First-principles data

An O atom (bonded to 4 Zn; 3.76 Å from the defect) at interstitial H (charge -1; as a hydroxyl; nearest metals Zn at 2.2 Å, Zn at 2.2 Å, Zn at 2.6 Å, In at 2.7 Å and In at 2.9 Å) in a-In-Zn-O (cation ratio In:Zn = 1:2) was studied in r²SCAN (remark: not checked against measurements; a learned potential made the glass; it may ionize in a larger cell; metals trap two of the electrons, and in HSE06 such forms are almost never as stable as charge +1; without the cell's charged background, about 0.2 eV higher per unit of positive charge; with the core hole its sign may differ), where its O 1s binding energy shift without final-state effects, relative to the O average in the defect-free film equals 0.41 eV and its initial-state O 1s core-level binding energy shift relative to the same atom in the defect-free structure equals 0.08 eV.
An O atom (bonded to 4 Zn; 3.42 Å from the defect) at an O vacancy (charge 0; the missing O was bonded to 2 In and 2 Zn; nearest metals In at 1.3 Å, Zn at 2.1 Å, In at 2.4 Å, Zn at 3.1 Å and Zn at 3.1 Å) in amorphous In-Ga-Zn-O (In:Ga:Zn = 2:1:3) was studied in r²SCAN (remark: not checked against measurements; a learned potential made the glass; with the core hole its sign may differ), where its O 1s binding energy shift without final-state effects, relative to the O average in the defect-free film equals 0.63 eV and its initial-state O 1s core-level binding energy shift relative to the same atom in the defect-free structure equals 0.16 eV.
Within r²SCAN, an O atom (bonded to 1 In, 1 Ga and 1 Zn; 2.80 Å from the defect) at interstitial H (charge -1; as H on metal; nearest metals In at 1.8 Å, In at 1.9 Å, Zn at 2.8 Å, Ga at 2.9 Å and Zn at 3.2 Å) in amorphous In-Ga-Zn-O (In:Ga:Zn = 5:1:3) (remark: not checked against measurements; a learned potential made the glass; usually not the lowest form at this charge; without the cell's charged background, about 0.2 eV higher per unit of positive charge; with the core hole its sign may differ) is found to have an O 1s binding energy shift without final-state effects, relative to the O average in the defect-free film of -0.53 eV and an initial-state O 1s core-level binding energy shift relative to the same atom in the defect-free structure of 0.15 eV.
Within r²SCAN, an O atom (neighbours Zn at 1.96 Å (which has 4 O), In at 2.12 Å (6 O), In at 2.22 Å (6 O), In at 2.32 Å (5 O); 2.15 Å from the defect) at an O vacancy (charge 0; the missing O was bonded to 3 In and 1 Zn; nearest metals In at 1.8 Å, Zn at 2.1 Å, In at 2.3 Å, In at 2.3 Å and Ga at 3.3 Å) in amorphous In-Ga-Zn-O (In:Ga:Zn = 2:1:1) (remark: not checked against measurements; a learned potential made the glass; with the core hole its sign may differ) is found to have an O 1s binding energy shift without final-state effects, relative to the O average in the defect-free film of -0.09 eV and an initial-state O 1s core-level binding energy shift relative to the same atom in the defect-free structure of 0.82 eV.
An O atom (bonded to 4 Zn; 3.21 Å from the defect) at an O vacancy (charge 0; the missing O was bonded to 5 Zn; nearest metals Zn at 1.9 Å, Zn at 2.0 Å, Zn at 2.1 Å, Zn at 2.4 Å and Zn at 2.6 Å) in a-Ga-Zn-O (cation ratio Ga:Zn = 1:5) was studied in r²SCAN (remark: not checked against measurements; a learned potential made the glass; with the core hole its sign may differ), where its O 1s binding energy shift without final-state effects, relative to the O average in the defect-free film equals 0.16 eV and its initial-state O 1s core-level binding energy shift relative to the same atom in the defect-free structure equals 0.06 eV.
An O atom (bonded to 4 In; 3.08 Å from the defect) at an O vacancy holding one H (charge -1; as H on metal; the missing O was bonded to 2 In and 1 Ga; nearest metals In at 1.6 Å, In at 2.1 Å, Ga at 2.4 Å, Zn at 3.6 Å and In at 3.9 Å) in amorphous In-Ga-Zn-O (In:Ga:Zn = 10:1:1) was studied in r²SCAN (remark: not checked against measurements; a learned potential made the glass; it may ionize in a larger cell; metals trap two of the electrons, and in HSE06 such forms are almost never as stable as charge +1; without the cell's charged background, about 0.2 eV higher per unit of positive charge; with the core hole its sign may differ), where its O 1s binding energy shift without final-state effects, relative to the O average in the defect-free film equals 0.55 eV and its initial-state O 1s core-level binding energy shift relative to the same atom in the defect-free structure equals -0.09 eV.
An O atom (bonded to 1 In and 2 Ga; 3.66 Å from the defect) at interstitial H (charge -1; as a hydroxyl; nearest metals Ga at 2.3 Å, Ga at 2.5 Å, Ga at 2.6 Å, Ga at 2.7 Å and Ga at 2.9 Å) in amorphous In-Ga oxide (In:Ga = 1:5) was studied in r²SCAN (remark: not checked against measurements; a learned potential made the glass; metals trap two of the electrons, and in HSE06 such forms are almost never as stable as charge +1; includes a lasting rearrangement of the glass; without the cell's charged background, about 0.2 eV higher per unit of positive charge; with the core hole its sign may differ), where its O 1s binding energy shift without final-state effects, relative to the O average in the defect-free film equals -0.20 eV and its initial-state O 1s core-level binding energy shift relative to the same atom in the defect-free structure equals -0.02 eV.
Within r²SCAN, an O atom (of a hydroxyl; neighbours Ga at 1.94 Å (which has 4 O), In at 2.28 Å (6 O), In at 2.40 Å (4 O); H at 1.004 Å; 1.0 Å from the defect) at interstitial H (charge -1; as a hydroxyl; nearest metals Ga at 2.3 Å, Ga at 2.6 Å, In at 2.6 Å, Ga at 2.6 Å and In at 2.7 Å) in a-In-Ga-O (cation ratio In:Ga = 1:1) (remark: not checked against measurements; a learned potential made the glass; metals trap two of the electrons, and in HSE06 such forms are almost never as stable as charge +1; includes a lasting rearrangement of the glass; without the cell's charged background, about 0.2 eV higher per unit of positive charge; with the core hole its sign may differ) is found to have an O 1s binding energy shift without final-state effects, relative to the O average in the defect-free film of 1.12 eV and an initial-state O 1s core-level binding energy shift relative to the same atom in the defect-free structure of 1.38 eV.
An O atom (bonded to 3 In and 1 Zn; 3.37 Å from the defect) at an O vacancy holding two H (charge +2; as one H on metal and a hydroxyl; the missing O was bonded to 3 In; nearest metals In at 2.0 Å, In at 2.1 Å, In at 2.3 Å, Zn at 3.4 Å and In at 3.6 Å) in a-In-Zn-O (cation ratio In:Zn = 5:1) was studied in r²SCAN (remark: not checked against measurements; a learned potential made the glass; without the cell's charged background, about 0.2 eV higher per unit of positive charge; with the core hole its sign may differ), where its O 1s binding energy shift without final-state effects, relative to the O average in the defect-free film equals 0.16 eV and its initial-state O 1s core-level binding energy shift relative to the same atom in the defect-free structure equals 0.12 eV.
Within r²SCAN, an O atom (bonded to 1 Ga and 3 Zn; 3.12 Å from the defect) at an O vacancy with one H 4.0 Å away (charge -1; as H on metal; the missing O was bonded to 1 Ga and 2 Zn; the metals nearest to the vacant site are Zn at 1.4 Å, Zn at 1.7 Å, Ga at 2.1 Å, Ga at 3.1 Å and Zn at 3.2 Å) in a-Ga-Zn-O (cation ratio Ga:Zn = 1:2) (remark: not checked against measurements; a learned potential made the glass; metals trap two of the electrons, and in HSE06 such forms are almost never as stable as charge +1; without the cell's charged background, about 0.2 eV higher per unit of positive charge; with the core hole its sign may differ) is found to have an O 1s binding energy shift without final-state effects, relative to the O average in the defect-free film of 0.37 eV and an initial-state O 1s core-level binding energy shift relative to the same atom in the defect-free structure of -0.02 eV.
Within r²SCAN, an O atom (bonded to 2 Ga and 2 Zn; 3.30 Å from the defect) at an O vacancy (charge 0; the missing O was bonded to 2 Ga and 1 Zn; nearest metals Zn at 1.6 Å, Ga at 1.7 Å, Ga at 2.3 Å, Ga at 2.8 Å and Zn at 3.7 Å) in amorphous In-Ga-Zn oxide (In:Ga:Zn = 1:2:1) (remark: not checked against measurements; a learned potential made the glass; with the core hole its sign may differ) is found to have an O 1s binding energy shift without final-state effects, relative to the O average in the defect-free film of 0.51 eV and an initial-state O 1s core-level binding energy shift relative to the same atom in the defect-free structure of 0.06 eV.
An O atom (neighbours In at 2.11 Å (which has 6 O), In at 2.11 Å (5 O), In at 2.15 Å (6 O); 2.52 Å from the defect) at an O vacancy holding one H (charge -1; as H on metal; the missing O was bonded to 2 In and 2 Zn; nearest metals Zn at 1.8 Å, Zn at 2.0 Å, In at 2.1 Å, In at 2.6 Å and Zn at 3.8 Å) in InGaZnO₄ in the amorphous state was studied in r²SCAN (remark: not checked against measurements; a learned potential made the glass; it may ionize in a larger cell; metals trap two of the electrons, and in HSE06 such forms are almost never as stable as charge +1; without the cell's charged background, about 0.2 eV higher per unit of positive charge; with the core hole its sign may differ), where its O 1s binding energy shift without final-state effects, relative to the O average in the defect-free film equals -0.78 eV and its initial-state O 1s core-level binding energy shift relative to the same atom in the defect-free structure equals -0.51 eV.
Within r²SCAN, an O atom (bonded to 2 Ga and 2 Zn; 2.75 Å from the defect) at an O vacancy holding one H (charge -1; as H on metal; the missing O was bonded to 1 In, 2 Ga and 1 Zn; nearest metals Zn at 2.1 Å, In at 2.2 Å, Ga at 2.2 Å, Ga at 2.8 Å and Zn at 3.1 Å) in amorphous In-Ga-Zn oxide (In:Ga:Zn = 1:4:1) (remark: not checked against measurements; a learned potential made the glass; it may ionize in a larger cell; metals trap two of the electrons, and in HSE06 such forms are almost never as stable as charge +1; without the cell's charged background, about 0.2 eV higher per unit of positive charge; with the core hole its sign may differ) is found to have an O 1s binding energy shift without final-state effects, relative to the O average in the defect-free film of -0.66 eV and an initial-state O 1s core-level binding energy shift relative to the same atom in the defect-free structure of -0.26 eV.
An O atom (bonded to 2 In and 1 Zn; 3.68 Å from the defect) at interstitial H (charge -1; as a hydroxyl; nearest metals Zn at 2.3 Å, Zn at 2.5 Å, Zn at 2.7 Å, In at 2.7 Å and In at 2.7 Å) in a-In-Zn-O (cation ratio In:Zn = 1:3) was studied in r²SCAN (remark: not checked against measurements; a learned potential made the glass; it may ionize in a larger cell; metals trap two of the electrons, and in HSE06 such forms are almost never as stable as charge +1; without the cell's charged background, about 0.2 eV higher per unit of positive charge; with the core hole its sign may differ), where its O 1s binding energy shift without final-state effects, relative to the O average in the defect-free film equals -0.29 eV and its initial-state O 1s core-level binding energy shift relative to the same atom in the defect-free structure equals -0.05 eV.
Within r²SCAN, an O atom (bonded to 3 In and 1 Zn; 3.44 Å from the defect) at an O vacancy with one H 2.8 Å away (charge -1; as H on metal; the missing O was bonded to 4 In; the metals nearest to the vacant site are In at 1.7 Å, In at 2.0 Å, In at 2.2 Å, In at 2.4 Å and Ga at 3.4 Å) in amorphous In-Ga-Zn-O (In:Ga:Zn = 3:2:1) (remark: not checked against measurements; a learned potential made the glass; it may ionize in a larger cell; metals trap two of the electrons, and in HSE06 such forms are almost never as stable as charge +1; without the cell's charged background, about 0.2 eV higher per unit of positive charge; with the core hole its sign may differ) is found to have an O 1s binding energy shift without final-state effects, relative to the O average in the defect-free film of -0.20 eV and an initial-state O 1s core-level binding energy shift relative to the same atom in the defect-free structure of -0.28 eV.
Within r²SCAN, an O atom (bonded to 3 In and 1 Zn; 3.44 Å from the defect) at interstitial H (charge -1; as a hydroxyl; nearest metals In at 2.2 Å, In at 2.5 Å, Zn at 2.5 Å, In at 2.9 Å and Zn at 3.2 Å) in amorphous In-Zn oxide (In:Zn = 2:1) (remark: not checked against measurements; a learned potential made the glass; it may ionize in a larger cell; metals trap two of the electrons, and in HSE06 such forms are almost never as stable as charge +1; without the cell's charged background, about 0.2 eV higher per unit of positive charge; with the core hole its sign may differ) is found to have an O 1s binding energy shift without final-state effects, relative to the O average in the defect-free film of 0.20 eV and an initial-state O 1s core-level binding energy shift relative to the same atom in the defect-free structure of -0.06 eV.
An O atom (bonded to 4 In; 2.98 Å from the defect) at an O vacancy holding one H (charge +1; as H on metal; the missing O was bonded to 4 In; nearest metals In at 2.2 Å, In at 2.4 Å, In at 2.6 Å, In at 2.7 Å and Ga at 2.9 Å) in a-In-Ga-O (cation ratio In:Ga = 3:1) was studied in r²SCAN (remark: not checked against measurements; a learned potential made the glass; without the cell's charged background, about 0.2 eV higher per unit of positive charge; with the core hole its sign may differ), where its O 1s binding energy shift without final-state effects, relative to the O average in the defect-free film equals 0.18 eV and its initial-state O 1s core-level binding energy shift relative to the same atom in the defect-free structure equals 0.04 eV.
An O atom (bonded to 2 In and 2 Zn; 2.84 Å from the defect) at two interstitial H from a split H2 (charge 0; as one H on metal and a hydroxyl; the metals nearest to either H are Zn at 1.6 Å, Zn at 2.4 Å, Zn at 2.5 Å, In at 2.6 Å and In at 2.7 Å) in amorphous In-Zn oxide (In:Zn = 1:5) was studied in r²SCAN (remark: not checked against measurements; a learned potential made the glass; includes a lasting rearrangement of the glass; with the core hole its sign may differ), where its O 1s binding energy shift without final-state effects, relative to the O average in the defect-free film equals -0.13 eV and its initial-state O 1s core-level binding energy shift relative to the same atom in the defect-free structure equals -0.03 eV.
Within r²SCAN, an O atom (neighbours Zn at 1.88 Å (which has 4 O), In at 2.10 Å (5 O), In at 2.14 Å (6 O); 2.38 Å from the defect) at an O vacancy with one H 3.4 Å away (charge -1; as H on metal; the missing O was bonded to 2 In, 1 Ga and 1 Zn; the metals nearest to the vacant site are In at 1.9 Å, In at 1.9 Å, In at 2.5 Å, Zn at 2.5 Å and Ga at 3.3 Å) in amorphous In-Ga-Zn oxide (In:Ga:Zn = 3:1:1) (remark: not checked against measurements; a learned potential made the glass; metals trap two of the electrons, and in HSE06 such forms are almost never as stable as charge +1; without the cell's charged background, about 0.2 eV higher per unit of positive charge; with the core hole its sign may differ) is found to have an O 1s binding energy shift without final-state effects, relative to the O average in the defect-free film of -1.35 eV and an initial-state O 1s core-level binding energy shift relative to the same atom in the defect-free structure of -1.20 eV.
Within r²SCAN, an O atom (bonded to 2 In and 2 Ga; 3.29 Å from the defect) at an O vacancy holding one H (charge -1; as H on metal; the missing O was bonded to 2 In and 1 Ga; nearest metals In at 1.6 Å, Ga at 1.8 Å, In at 2.5 Å, Ga at 3.1 Å and Ga at 3.3 Å) in amorphous In-Ga oxide (In:Ga = 1:2) (remark: not checked against measurements; a learned potential made the glass; metals trap two of the electrons, and in HSE06 such forms are almost never as stable as charge +1; without the cell's charged background, about 0.2 eV higher per unit of positive charge; with the core hole its sign may differ) is found to have an O 1s binding energy shift without final-state effects, relative to the O average in the defect-free film of -0.62 eV and an initial-state O 1s core-level binding energy shift relative to the same atom in the defect-free structure of -0.06 eV.
An O atom (bonded to 3 In; 2.71 Å from the defect) at interstitial H (charge -1; as H on metal; nearest metals Ga at 1.6 Å, In at 2.8 Å, In at 3.1 Å, In at 3.3 Å and Ga at 3.3 Å) in amorphous In-Ga-Zn-O (In:Ga:Zn = 4:1:1) was studied in r²SCAN (remark: not checked against measurements; a learned potential made the glass; usually not the lowest form at this charge; without the cell's charged background, about 0.2 eV higher per unit of positive charge; with the core hole its sign may differ), where its O 1s binding energy shift without final-state effects, relative to the O average in the defect-free film equals -0.60 eV and its initial-state O 1s core-level binding energy shift relative to the same atom in the defect-free structure equals -0.09 eV.
An O atom (bonded to 2 Ga and 1 Zn; 2.90 Å from the defect) at an O vacancy (charge +2; the missing O was bonded to 2 Ga and 1 Zn; nearest metals Ga at 2.1 Å, Zn at 2.1 Å, Ga at 2.5 Å, Zn at 2.8 Å and Ga at 3.1 Å) in amorphous Ga-Zn oxide (Ga:Zn = 2:1) was studied in r²SCAN (remark: not checked against measurements; a learned potential made the glass; includes a lasting rearrangement of the glass; without the cell's charged background, about 0.2 eV higher per unit of positive charge; with the core hole its sign may differ), where its O 1s binding energy shift without final-state effects, relative to the O average in the defect-free film equals -0.20 eV and its initial-state O 1s core-level binding energy shift relative to the same atom in the defect-free structure equals 0.14 eV.
An O atom (bonded to 2 Ga and 1 Zn; 3.55 Å from the defect) at interstitial H (charge -1; as a hydroxyl; nearest metals Zn at 2.2 Å, Ga at 2.5 Å, Zn at 2.5 Å, Zn at 2.7 Å and Ga at 3.0 Å) in a-Ga-Zn-O (cation ratio Ga:Zn = 1:1) was studied in r²SCAN (remark: not checked against measurements; a learned potential made the glass; metals trap two of the electrons; without the cell's charged background, about 0.2 eV higher per unit of positive charge; with the core hole its sign may differ), where its O 1s binding energy shift without final-state effects, relative to the O average in the defect-free film equals 0.03 eV and its initial-state O 1s core-level binding energy shift relative to the same atom in the defect-free structure equals -0.20 eV.
Within r²SCAN, an O atom (bonded to 3 Ga; 2.69 Å from the defect) (the lower in shift of 2 such) at an O vacancy holding one H (charge +1; as H on metal; the missing O was bonded to 3 Ga; nearest metals Ga at 2.0 Å, Ga at 2.0 Å, Ga at 2.2 Å, Ga at 3.1 Å and Ga at 3.3 Å) in Ga₂O₃ in the amorphous state (remark: not checked against measurements; a learned potential made the glass; without the cell's charged background, about 0.2 eV higher per unit of positive charge; with the core hole its sign may differ) is found to have an O 1s binding energy shift without final-state effects, relative to the O average in the defect-free film of 0.08 eV and an initial-state O 1s core-level binding energy shift relative to the same atom in the defect-free structure of 0.32 eV.